Crystal & Symmetry & System & Theory & Remark & Result \\
\hline
AlHI* → AlH* + I* on Al/Cu-terminated η2-CuAl(001) (axes b < c < a) & - & - & harmonic transition-state theory on RPBE//rev-vdW-DF2 & - & log10 of the forward rate constant in s⁻¹ (200 °C) 9.1; log10 of the forward rate constant in s⁻¹ (300 °C) 9.7; log10 of the forward rate constant in s⁻¹ (400 °C) 10.1; log10 of the backward rate constant in s⁻¹ (300 °C, per site at unit coverages) 8.1 \\
NbN & P-6m2, no. 187 & Ir interstitial defect (Ir(i)) & RPBE on r2SCAN geometries & not checked against measurements & solution energy (against bulk Ir) 10.67 eV \\
bare C54-phase TiSi2(001) & - & C atom (bonded to 3 H and C; 2.7 Å above the adsorbate-free surface's top heavy atom) of intact adsorbed W(NtBu)2(NMe2)2, coverage 0.64 per nm² & r2SCAN ΔSCF on r2SCAN+rVV10 geometries & not checked against measurements; the thin slab distorts; the surface is metastable, as it has a lower form; partly dissociated, with a bond stretched by over 18%; a bond of the surface opens & core-level C 1s binding-energy shift (relative to C bonded to 3 H and C in gaseous W(NtBu)2(NMe2)2, after adding the adsorbate-free surface's work function) -1.16 eV; initial-state part of the C 1s shift (relative to C bonded to 3 H and C in gaseous W(NtBu)2(NMe2)2, after adding the adsorbate-free surface's work function) 0.98 eV; final-state (screening) part of the C 1s shift (relative to C bonded to 3 H and C in gaseous W(NtBu)2(NMe2)2, after adding the adsorbate-free surface's work function) -2.14 eV \\
H2Se adsorbed on the clean m-HfO2(-111) surface & - & coverage 0.76 per nm², intact & r2SCAN+rVV10 & not checked against measurements; at best metastable, as a reacted form is lower in r2SCAN+rVV10 & adsorption energy (negative if bound) -0.70 eV \\
corundum (Al2O3) & - & Y–Ga complex (Y(Al)–Ga(Al)), charge +1, spin 1/2, about C1 symmetry, nucleus: O with 3 Al at 1.87 to 2.00 Å, with the most spin & r2SCAN on HSE06 geometries & in a test radical the isotropic part was over 25% off the all-electron value & isotropic ¹⁷O hyperfine coupling a -77.0 MHz; axial ¹⁷O hyperfine coupling b (A∥ = a + 2b) -94.8 MHz \\
ordered Mg0.5Zn0.5Se & P-4m2, no. 115 & Sc-on-Mg substitution (Sc(Mg)), an ordered alloy & DD-RSH-CAM & less sure for a partly filled d or f shell; this method missed its lab check & transition level above valence band (+1/0) 3.29 eV; transition level below conduction band (+1/0) 0.46 eV \\
Cl loss from SiCl2* to give SiCl* and Cl* on the Si-terminated (110) facet of Mo3Si already carrying 11.8 O adatoms per nm² & - & 1.35 nm² cell & optB88-vdW//rev-vdW-DF2 & the same calculation in rev-vdW-DF2 missed its lab check on clean surfaces' barriers; the layer has a lower arrangement that the search missed; the saddle has no imaginary mode on a rigid slab; the surface itself rearranges; the layer rearranges into a higher form than its reference, and a lower one may exist & energy of the transition state less that on the clean surface, both relative to the gas 0.50 eV \\
non-polar orthorhombic HfO2 (space group Pbcn) co-doped with 12.5 cat.% Al and 6.25 cat.% W & - & stress-free, one quasi-random Hf26Al4W2O64 cell & LDA & not checked against measurements & shortest edge of the pseudocubic cell 4.818 Å; middle edge of the pseudocubic cell 5.075 Å; longest edge of the pseudocubic cell 5.572 Å \\
CO-precovered Rh(111) (9.9 CO per nm²) with adsorbed CH3CHI & - & 1.01 nm² cell & r2SCAN+rVV10//rev-vdW-DF2 & the same calculation in rev-vdW-DF2 missed its lab check on clean surfaces; the layer rearranges into a higher form than its reference, and a lower one may exist; an adsorbed state may be short-lived; the slab's lower magnetic state isn't used & formation energy (against CH4(g), HI(g) and H2(g)) 1.29 eV \\
Si–O bond cleavage in Si(OSiH3)(OH)2-OH (SiO2 cluster model) by two HF molecules in aqueous solution & - & 3 further explicit waters, etchant at 1 mol/L, its parts already together, associative path & ωB97M-V/SMD//B3LYP-D4 & this method missed its lab check & gas-phase electronic part of the Gibbs energy barrier at 25 °C -29.1 kJ/mol; continuum solvation part of the Gibbs energy barrier at 25 °C 11.8 kJ/mol; zero-point part of the Gibbs energy barrier at 25 °C 15.4 kJ/mol; thermal enthalpy part of the Gibbs energy barrier at 25 °C -3.6 kJ/mol; entropic (-TΔS) part of the Gibbs energy barrier at 25 °C 62.6 kJ/mol \\
amorphous Ga-Zn oxide (Ga:Zn = 5:1) & - & Ga atom (bonded to 4 O; 2.72 Å from the defect) at interstitial H (charge -1; as H on metal; nearest metals Ga at 1.5 Å, Ga at 2.7 Å, Ga at 2.8 Å, Ga at 3.2 Å and Zn at 3.4 Å) & r²SCAN & not checked against measurements; a learned potential made the glass; usually not the lowest form at this charge; without the cell's charged background, about 0.2 eV higher per unit of positive charge; with the core hole its sign may differ & initial-state Ga 1s binding-energy shift (relative to its element's mean in the defect-free film) -0.17 eV; initial-state Ga 1s binding-energy shift (relative to the same atom without the defect) 0.13 eV \\
amorphous In-Ga-O with In:Ga = 2:1 & - & O atom (bonded to 2 In and 2 Ga; 2.58 Å from the defect) at an O vacancy (charge +2; the missing O was bonded to 2 In and 1 Ga; nearest metals Ga at 2.6 Å, In at 2.6 Å, In at 2.8 Å, In at 3.2 Å and In at 3.4 Å) & r²SCAN & such values missed their lab check; a learned potential made the glass; includes a lasting rearrangement of the glass; the sign means little, as η is near 1 & quadrupole coupling C_Q of ¹⁷O -1.99 MHz; field-gradient asymmetry η 0.98 \\
amorphous ZrO2 & - & reaction Zr-O + HBr → Zr-Br + H-O of one molecule with one Zr-O bond, at one 1.94 Å bond picked for a low transition state, with the attacked Zr bonded to 6 O, and the leaving O to 2 Zr at an angle of 150° to the bond & r2SCAN+rVV10 & this method missed its lab check on reaction energies; a learned potential made the glass; other bonds change too; the search is unsure in glasses with a metal; the molecule falls apart with no barrier; the attacked bond doesn't fully break & free energy of reaction (each gas at 1 bar, 25 °C) 0.24 eV; free energy of reaction (each gas at 1 bar, 400 °C) 0.86 eV; free energy of reaction (each gas at 1 bar, 900 °C) 1.68 eV \\
pre-reaction complex of the gas-phase ligand exchange WO2Cl2 + Ga(CH3)3 → WO2(CH3)Cl + Ga(CH3)2Cl & - & singlet & ωB97M-V//ωB97X-D3(BJ) & not checked against measurements & enthalpy at 298 K relative to the separated reactants -20.6 kJ/mol \\
SiC & P63mc, no. 186 & recoiling Si atom, 4H polytype, on one of the polytype's inequivalent sites, bonded to 4 C, 192-atom cell at 0 K, kicked along [1 -0.61 -0.39 0.7], 33° from pointing at a bonded neighbour, on a line that passes 0.7 Å from the Si atom 3.0 Å ahead, one trajectory after a recoil of 81 eV & PBEsol on r2SCAN geometries & not checked against measurements & energy stored in the relaxed damage 5.82 eV \\
Al,H-codoped t-HfO2 (P42/nmc) with 6.25% Al on the cation sublattice and 3.12% H on the anion sublattice & - & stress-free, one quasi-random Hf30Al2O62H2 cell & r2SCAN+rVV10 & - & mean Bader charge of Al 2.59 e; mean Bader charge of Hf 2.73 e; mean Bader charge of O -1.38 e; mean Bader charge of H -0.62 e \\
reaction of H3PO4 with Si(OSiH3)(OH)2–OSiH3 (model compound for SiO2) that cleaves the Si–O linkage in aqueous solution & - & no further explicit waters, etchant at 1 mol/L, associative path & B3LYP-D4/C-PCM & this method missed its lab check & Gibbs energy rise at 25 °C (between the two points that set ωB97M-V's barrier) 83.8 kJ/mol \\
amorphous Ga-Zn-O with Ga:Zn = 2:1 & - & O atom (bonded to 3 Ga; 3.14 Å from the defect) at an O vacancy (charge 0; the missing O was bonded to 2 Ga and 1 Zn; nearest metals Ga at 1.4 Å, Ga at 1.7 Å, Zn at 2.1 Å, Ga at 3.5 Å and Ga at 3.8 Å) & LAK on r2SCAN geometries & such values missed their lab check; a learned potential made the glass & quadrupole coupling C_Q of ¹⁷O 4.58 MHz \\
AlAs & F-43m, no. 216 & recoiling Al atom, bonded to 4 As, 144-atom cell at 0 K, kicked along [0.34 0.92 -1], 49° from pointing at a bonded neighbour, on a line that passes 1.0 Å from the Al atom 3.9 Å ahead, one trajectory after a recoil of 9.95 eV & r2SCAN molecular dynamics & - & kinetic energy of the struck atom (at 407.08 fs) 0.15 eV; kinetic energy of the struck atom (at 606.74 fs) 0.07 eV \\
gaseous Ta(SiMe3)F4 & - & name: tetrafluoro(trimethylsilyl)tantalum & G0W0@ωB97X-D3(BJ)//ωB97X-D3(BJ) & not checked against measurements & binding energy of occupied level 1 (counted from the highest, with levels of like energy grouped) 9.6 eV; binding energy of occupied level 2 (counted from the highest, with levels of like energy grouped) 11.4 eV; binding energy of occupied level 3 (counted from the highest, with levels of like energy grouped) 13.9 eV; binding energy of occupied level 4 (counted from the highest, with levels of like energy grouped) 14.2 eV; binding energy of occupied level 5 (counted from the highest, with levels of like energy grouped) 14.5 eV; binding energy of occupied level 6 (counted from the highest, with levels of like energy grouped) 14.5 eV \\
interstitial Ag atom in OSG (SiCOH) with two methyl groups per three Si atoms & - & Fermi level at mid-gap & DD-PBE0 on r2SCAN geometries & not checked against measurements; the glass is a bond-switching model & most stable charge state 1 e \\
(111)-oriented TiN with one NH on every N site of the next growth layer & - & C atom (in C6H18N3Ti; bonded to 3 H and N; one of 2 alike) of the adsorbed product of the step N-Ti(NEtMe)3* + NH3 → N-Ti(NH2)(NEtMe)2* + HNEtMe (earlier: Ti(NEtMe)4 binds at N-H and loses NEtMe as HNEtMe), coverage 1.08 per nm² & PBEsol ΔSCF on r2SCAN+rVV10 geometries & not checked against measurements; an idealized termination; the product may have lower forms; the hole is probably overscreened in this small cell & core-level C 1s binding-energy shift (relative to C bonded to 3 H and N in gaseous Ti(NEtMe)4, a mean over 4 such atoms, after adding the adsorbate-free surface's work function) -2.35 eV \\
MoO2Cl2* on Cl-precovered Mo(321), 7.2 Cl nm⁻² & - & 1.11 nm² cell & r2SCAN+rVV10//rev-vdW-DF2 & the same calculation in rev-vdW-DF2 missed its lab check on clean surfaces; the layer rearranges into a higher form than its reference, and a lower one may exist & adsorption energy (negative if bound) -3.92 eV \\
wurtzite-type GaN with zinc substituted on 37.5% and tungsten on 12.5% of the cation sites & - & stress-free, one quasi-random Ga24Zn18W6N48 cell, uniform polarization reversal through the layered hexagonal structure & GGA-PBEsol & not checked against measurements; a structure has almost no gap, so the k-mesh may be too coarse; an electronic state is unsure & switching barrier 199.7 meV per formula unit; energy of the reversed state relative to the start, with the dopants left in place 8.5 meV per formula unit \\